{"compound": "NbMoCSi", "space_group": "R3m", "system": "-3.6% biaxial strain in the (11-20) plane, other dimensions held", "method": "r²SCAN", "mean NN distance [angstrom]": 2.206, "minimum first-shell coordination distance d_min of C [angstrom]": 2.069, "longest C–neighbour distance in the first coordination sphere [angstrom]": 2.144}
{"compound": "Al4 Ba1", "space_group": "I4/mmm, no. 139", "method": "optB88-vdW", "remark": "without LO-TO splitting", "highest Γ-point phonon frequency [1/cm]": 315}